MnFeCoSi (F$\bar{4}$3m), pair: Fe Mn by PET-OMATPES, in a cluster expansion on structures that the potential relaxed and DFT didn't (remark: not scaled to DFT) -> chemical ordering energy from a cluster expansion fitted to a machine-learning potential and rescaled to DFT 16 meV/atom
Be2Fe(PO4)2 (C2) by r2SCAN+U (remark: the magnetic order is undecided) -> max. atomic moment 3.49 Bohr magnetons, volume magnetization μ$_{0M}$ 0.34 T, FM stabilisation energy against the most favourable competing order 0.0 meV per magnetic atom
LiPdPtZn (F-43m) by DFT-r2SCAN -> average volume per atom 13.4 Å³/atom
Ba2ZnH6 (Fm-3m) by DFT-HSE06 -> computed electronic band gap 2.77 eV